Simulation summary

According to r²SCAN, hexagonal KTaTe2 (P63/mmc) (temperature: 300, doping: 19) has a Fermi surface complexity factor at a hole concentration of 10¹⁹ cm⁻³ and 300 K of 5.3, a maximum p-type power factor at 300 K (τ = 10 fs) of 15.3 μW/(cm K²), a maximum p-type power factor along the best axis at 300 K (τ = 10 fs) of 20.7 μW/(cm K²) and a peak σS² along the most favourable axis relative to σS² along the least favourable axis at equal p-type doping (300 K) of 4.2.